{"formula": "polar orthorhombic (Pca21) Hf0.5Zr0.5O2 with Ce on 6.25% of the cation sites", "case": "(001) film at +3% biaxial strain, one quasi-random Hf15Zr15Ce2O64 cell, uniform polarization reversal through the tetragonal structure", "xc": "r2SCAN+rVV10", "remark": "not checked against measurements; the tetragonal structure is no minimum here, so the path may pass by others", "energy of the reversed state relative to the start, with the dopants left in place [meV per formula unit]": 3.1, "spontaneous polarization (half the charge switched along c) [μC/cm²]": 38.7}
{"formula": "hydrogen-terminated germanium (111) with one Ge-H bond per top-layer atom", "case": "etch step (*Ge)SiBr3 + H2O(g) → *GeH + SiBr3(OH)(g) (H2O breaking the last Si-Ge back bond), periodic slab with a lateral area of 1.25 nm²", "xc": "HSE06-D3(BJ)//r2SCAN+rVV10", "remark": "r2SCAN+rVV10 missed its lab check on barriers", "activation barrier (from the adsorbed state) [eV]": 1.83, "transition-state energy (relative to the separated reactants) [eV]": 1.63, "reverse barrier (from the adsorbed products) [eV]": 2.05, "overall barrier (largest rise from any state to a later one, desorption included) [eV]": 1.83}
{"formula": "titanium silicide TiSi", "sg": "Pnma", "case": "migration of the Ar interstitial, highest saddle for diffusion along [010], Ar coordinated by 3 Ti and 2 Si, host Ti off lattice sites", "xc": "r2SCAN meta-GGA", "remark": "rough, from a coarse k-mesh", "relaxation volume [Å³]": 30.0}
{"formula": "interstitial H atom close to the interface between SiO2 and 4H-SiC(11-20)", "case": "0.1 Å inside a-SiO2 from interface 1, coordinated by 1 C (q = +1) or 2 Si (q = -1)", "xc": "HSE06 hybrid DFT", "remark": "one site in one model", "net spin moment (charge state +1) [μB]": 0.00, "length of the H atom's shortest bond, to C (charge state +1) [Å]": 1.105, "intrinsic atomic orbital (IAO) charge of the H atom (charge state +1) [e]": 0.26}